DFT results

crystal  case  method  remark  BE(Mg 2p3/2) relative to E_vac of the surface prior to adsorption (single-line experimental calibration) [eV]
clean MgO(100)  surface Mg atom (bonded to 5 O; 2.2 Å below the adsorbate-free surface's top heavy atom) beside intact adsorbed Mo(CO)6, coverage 0.71 × 10¹⁴ cm⁻²  PBEsol ΔSCF on r2SCAN+rVV10 geometries  its lab check passed, but had no case like this; its calibration, in a metal, may not carry over; a bond of the surface opens  53.44